## 2H-WS2 (P63/mmc), Ta on W's site, 2H polytype, at the measured lattice, charge -1, atom: S with 2 W at 2.41 Å and 1 Ta at 2.44 Å, 2.4 Å from the defect
r2SCAN meta-GGA results
ground-state q$_{Bader}$(S): -0.75 e
defect-induced change in the Bader charge on sulfur: -0.07 e

## the reaction CH4* → CH3* + H* on Rh(111) precovered with 7.9 CH3 per nm², 1.01 nm² cell
RPBE//rev-vdW-DF2 results
remark: the barrier may be too high, as the path starts above the reactants' lowest state; the layer rearranges into a higher form than its reference, and a lower one may exist; the search may have missed a lower arrangement of the layer
activation energy from the adsorbed reactant: 2.21 eV
transition-state energy referenced to the vapour-phase reactant: 2.25 eV
change in transition-state energy from the clean surface, with both energies relative to the gas: 1.22 eV

## a-Si$_{3}$N$_{4}$ with 4.3 NH$_{2}$/nm² and 4.3 NH/nm², surface Si atom (bonded to 3 N, and to N of the adsorbate; 1.4 Å below the adsorbate-free surface's top heavy atom) beside intact adsorbed BuNH2, surface coverage 0.86 nm⁻²
PBEsol ΔSCF on r2SCAN+rVV10 geometries results
remark: its lab check passed, but had no case like this; one small patch, and a learned potential made the glass; the surface is metastable, as it has a lower form; a bond of the surface opens
Si 2p3/2 binding energy (referenced to the vacuum level of the adsorbate-free surface, calibrated to one measured line): 106.17 eV
Si 2p3/2 CLS relative to the substrate component: 1.06 eV

## an O vacancy in amorphous In-Ga-Zn oxide (In:Ga:Zn = 3:1:1), mean over samples
HISS results
remark: a learned potential made the glass; not checked against measurements
activation energy for long-range migration out of the deepest trap site, charge +2: 1.53 eV

## zero-bias MIM junction of FE Hf$_{0.5}$Zr$_{0.5}$O$_{2}$(001) (Pca2_1) with W(110) on both sides, 8 cation planes thick, ordered alloy, bcc W strained to fit the film, abrupt single-domain model, polarization counted from cubic fluorite, with 1/2 O removed for each outermost cation at its top interface, polarized toward the top interface
RPBE on r2SCAN+rVV10 geometries results
remark: the same calculation in HSE06 missed its lab check
E$_{C}$ − E$_{F}$ at the interface that the polarisation points away from: 1.35 eV
Schottky barrier for electrons Φ$_{Bn}$ (P toward the contact): 0.92 eV
Φ$_{p}$ (P pointing away from the interface): 2.81 eV
depth of the valence-band maximum below the electrode Fermi level (P toward the interface): 3.24 eV

## the reaction Cu(acac)2(g) + 2 [Al(N(CH3)2)3]2(g) + 4 H2(g) → CuAl2(s) + 2 Al(N(CH3)2)2(acac)(g) + 8 HN(CH3)2(g), acac: acetylacetonate
optB88-vdW//rev-vdW-DF2 results
remark: this method missed its lab check, putting depositions too far uphill
electronic reaction energy ΔE$_{r}$: 1.22 eV
thermodynamic driving force as ΔG of reaction at 200 °C, each gas at 1 bar: -1.56 eV
thermodynamic driving force as ΔG of reaction at 300 °C, each gas at 1 bar: -2.25 eV
thermodynamic driving force as ΔG of reaction at 400 °C, each gas at 1 bar: -2.91 eV

## Ar–Pd pair (neutral atoms, isolated), lowest state found, impact parameter b = 0, vs. E$_{cm}$
scalar-relativistic r2SCAN results
remark: not checked against measurements
turning-point distance for a collision energy of 1000 eV: 0.572 Å
turning-point distance for a collision energy of 3000 eV: 0.3898 Å

## CH$_{2}$CH* + O* → CH$_{2}$C* + OH* on Ir(111)
rev-vdW-DF2 results
C-H separation at the saddle point for the dissociating bond: 1.35 Å
d$_{TS}$(H-O), forming bond: 1.31 Å
magnitude of the imaginary vibrational wavenumber at the saddle point, slab kept rigid: 1544 cm⁻¹
q$_{Bader}$(ads) at the TS: -0.87 e
ZPE correction to the forward barrier: -0.15 eV

## hydroxylated hexagonal La2O3(0001), with 10.0 OH per nm², band of the bend of OH bonded to two La (mixed with the bend of OH bonded to three La; the lower in wavenumber of 2 such; one mode per cell), 1.2 nm² cell
DFT (PBEsol) results
remark: such values missed their lab check in r2SCAN+rVV10; one of several forms of this termination
vibrational frequency in the harmonic approximation: 477 cm⁻¹

## gaseous PH3⁺, doublet, cation of: phosphine
ωB97X-D3(BJ) results
distance from central P to ligand H: 1.402 Å
H-P-H bond angle: 113 degrees

## amorphous SiO2 with 4.1 OH per nm², reaction O-H* + Ru(tmm)(CO)3 → O-Ru(CO)3(tmm·H)* (Ru(tmm)(CO)3 = tricarbonyl(trimethylenemethane)ruthenium) at a full inhibitor layer of butyl(dimethylamino)dimethylsilane (bound by SiMe2(nBu)(NMe2) + H* → SiC6H15* + C2H7N; 2.1 per nm²), 1.45 nm² cell
HSE06-D3(BJ)//r2SCAN+rVV10 results
remark: not checked against measurements; from a constrained structure, not a true saddle; one patch of a glass that a learned potential made; the slab has a lower form
E$_{TS}$ − E(separated reactants): 1.12 eV
ΔE‡ (from the adsorbed state): 1.58 eV
inhibitor-induced shift in transition-state energy (inhibited minus uninhibited surface, each at its best site): 1.01 eV

## gaseous Pt(CO)2(NH3)⁺, doublet, cation of: amminedicarbonylplatinum
ωB97X-D3(BJ) results
Hirshfeld charge of the platinum atom: 0.35 e
algebraically smallest Hirshfeld charge of an individual carbon monoxide ligand: 0.14 e
most positive stockholder (Hirshfeld) charge on a single carbon monoxide ligand: 0.15 e
Hirshfeld ligand charge q(NH₃): 0.37 e
Hirshfeld atomic spin population of platinum: 0.74
lowest CO ligand spin population (Hirshfeld): 0.10

## aqueous half-reaction [Cu(C6H4O2)(H2O)2] + e⁻ ⇌ [Cu(C6H5O2)(OH)]⁻ + H2O, ligand, in any protonation state: catecholate
ωB97M-V/SMD//B3LYP-D4 with no outer waters and a literature proton hydration energy results
remark: this method missed its lab check; the method's mean absolute error on like measurements is 0.49 V; a ligand is largely a radical, so the oxidation state is only formal
standard electrode potential relative to the standard hydrogen electrode (SHE): 0.37 V

## the reaction CHOH* → CH* + OH* on Ru(10-15)
optB88-vdW//rev-vdW-DF2 results
remark: not checked against measurements
energy change of the surface reaction, each species adsorbed on its own: -1.40 eV

## clean α-Al$_{2}$O$_{3}$(0001), F atom (in C2F3O2; bonded to C; one of 2 alike) of reacted CF3COOH (split into C2F3O2 (on Al) and H (on O)), surface coverage 0.73 nm⁻²
PBEsol ΔSCF on r2SCAN+rVV10 geometries results
remark: its lab check passed, but had no case like this; other products may be lower
F 1s binding energy (referenced to the vacuum level of the adsorbate-free surface, calibrated to one measured line): 693.93 eV

## reaction of Si(NH$_{2}$)$_{3}$(NHBH$_{2}$) with H$_{2}$O in water to give BH$_{2}$(NH$_{2}$) and Si(OH)(NH$_{2}$)$_{3}$, undissociated solutes at 1 mol L⁻¹ in pure water, no explicit solvent molecules
ωB97M-V/C-PCM//B3LYP-D4 results
remark: checked against only a few measurements
Gibbs free energy change for the reaction at 25 °C: -61.0 kJ mol⁻¹

## GaEt3 adsorbed on bare CoSi2(111), ending in a Si-Co-Si trilayer, coverage 0.91 per nm², reacted: split into GaC4H10 (on Co and Si) and C2H5 (on Si), 1 Ga-C bond opened
r2SCAN+rVV10 results
remark: not checked against measurements; other products may be lower
reactive chemisorption energy, gas-phase reference (negative = exothermic): -2.60 eV

## wurtzite AlN, Si$_{N}$ center, charge 0, spin 1/2, about C1 symmetry, nucleus: N with 4 Al at 1.87 to 1.89 Å, 3.13 Å from the atom with the most spin
DD-PBE0 on HSE06 geometries results
¹⁴N isotropic hyperfine coupling constant: 4.04 MHz
b(¹⁴N) in A∥ = a + 2b: 1.31 MHz
C$_{Q}$(¹⁴N): -0.57 MHz
integrated spin magnetization in the atom's Voronoi volume: 0.025 electrons

## extra hydrogen atom in an interstitial position near the SiO$_{2}$/SiC(1$\bar{1}$00) boundary (4H polytype), 2.0 Å into the 4H-SiC from interface 1, bonded to 1 C + 1 Si at charge +1, bonded to 1 C at charge -1
HSE06 hybrid DFT results
remark: one site in one model; a metastable level; this method missed its lab check
+1/0 trap level above the valence band edge of 4H-SiC: 1.91 eV
E$_{C}$ − ε(+1/0) of 4H-SiC: 1.22 eV
(+1/0) charge transition level above the VBM of amorphous SiO$_{2}$: 4.06 eV
E$_{c}$ − E(+1/0), amorphous SiO$_{2}$: 3.41 eV
0/-1 trap level above the valence band edge of 4H-SiC: 1.55 eV
E$_{C}$ − ε(0/-1) of 4H-SiC: 1.59 eV

## the reaction CH3NH2* → CH2NH2* + H* on Ni/Si-terminated NiSi(111)
harmonic transition-state theory on r2SCAN+rVV10//rev-vdW-DF2 results
remark: the same calculation in rev-vdW-DF2 missed its lab check on barriers; a much lower path may exist
log10(k$_{f}$/s⁻¹) at 200 °C: -5.2
log10(k$_{f}$/s⁻¹) at 300 °C: -1.9
log10(k$_{f}$/s⁻¹) at 400 °C: 0.5
lg(k$_{rev}$/s⁻¹) at 300 °C, site-normalised, unit coverages: -4.4
log10 of the fraction of gas-phase collisions with the surface that lead to reaction at 300 °C: -4.4

## Y-doped layered hexagonal AlN (33.3% of cation sites, layers held flat), cell and ions relaxed to zero stress, single Al$_{32}$Y$_{16}$N$_{48}$ SQS cell
r2SCAN+rVV10 results
effective coordination number of Al: 4.0
mean interatomic distance from Al to its bonded neighbors: 1.962 Å
effective coordination number of Y: 4.7
mean interatomic distance from Y to its bonded neighbors: 2.249 Å
effective coordination number of N: 3.8
mean interatomic distance from N to its bonded neighbors: 2.019 Å

## Al$_{3}$Sc thermal ALD on Al/Sc-terminated Al$_{3}$Sc(111) using ScBr$_{3}$ followed by AlH$_{3}$(N(CH$_{3}$)$_{3}$), doses: 10 Pa for 2 s then 100 Pa for 10 s, with 5 s purges
a mean-field microkinetic model on r2SCAN+rVV10//rev-vdW-DF2 (worse than guessing on published processes) results
remark: this model missed its lab check; saturation is unsure, as dense layers rebuild the surface; the cycles deposit an excess of the co-reactant's metal; the co-reactant alone keeps depositing its own metal
net Al gain per ALD cycle at a substrate temperature of 100 °C: 64000 atoms/nm²
net Sc gain per ALD cycle at a substrate temperature of 100 °C: 0.00 atoms/nm²
net Al gain per ALD cycle at a substrate temperature of 200 °C: 4.2e+06 atoms/nm²
net Sc gain per ALD cycle at a substrate temperature of 200 °C: 0.00 atoms/nm²
net Al gain per ALD cycle at a substrate temperature of 300 °C: 1.2e+07 atoms/nm²
net Sc gain per ALD cycle at a substrate temperature of 300 °C: 0.00 atoms/nm²

## the gas-phase reaction InBr3(py) → InBr3 + pyridine, py: pyridine
a collision-limit estimate on ωB97M-V//PBE0-D3(BJ) results
remark: not checked against measurements
upper bound on log10(k∞/s⁻¹) at 200 °C: 3.9
upper bound on log10(k∞/s⁻¹) at 300 °C: 6.4
upper bound on log10(k∞/s⁻¹) at 400 °C: 8.1

## low-density non-crystalline InGaZnO$_{4}$ (mass density 4.75 g/cm³), O atom (bonded to 1 In, 1 Ga and 1 Zn at 1.83 to 2.12 Å), melt-quench model no. 1, without defects
r2SCAN meta-GGA results
remark: such values missed their lab check; a learned potential made the glass; the sign means little, as η is near 1
¹⁷O C_Q: -5.19 MHz
quadrupolar asymmetry parameter η$_{Q}$: 0.96